Simulation summary

* CuMg4Zn(100) (I422), t_film = 13.1 Å: r2SCAN+D3(BJ) workfunction 3.50 eV
* BiSb2Te4 (R-3m): r2SCAN+D3(BJ) (remark: doubtful) density of states N(E) averaged over approximately E_F ± 0.2 eV 0.475 states/eV per atom
* 1T-SnSe2 (P-3m1), V substituting for Sn, 25% V: r2SCAN+rVV10 (remark: doubtful: the moment doesn't fit the electron count, so bands are partly filled on this k-mesh) total magnetic moment per cell 1.554 Bohr magnetons, maximum atom-resolved spin moment 1.621 Bohr magnetons
* Mo2N3 (Cm), (010) surface, 17.1 Å film: HISS (remark: doubtful: the gap is so narrow that the bands may be crossed or inverted) calculated E_g 0.14 eV
* ordered Mg0.25Cd0.75Te (P-43m), S substituting for Te, substituted fraction x = 1/16: BLYP (remark: doubtful: it includes the strain energy of another functional's geometry) substitution energy -0.27 eV
* SiZnZr2 (Amm2), neutral Zr vacancy defect (next to 3 Si and 4 Zn), 28-atom supercell: r2SCAN meta-GGA density of states N(E) averaged over approximately E_F ± 0.4 eV 0.638 states/eV per atom
* Hf3MnN (Cmcm), neutral N vacancy defect, 30 atoms per supercell, pure elements as reference: DFT (PBEsol) E_form 3.80 eV
* Ga2Mn2Se5 (P-3m1): r2SCAN+rVV10 (remark: not the ground state) magnetic moment 1.11 μB/atom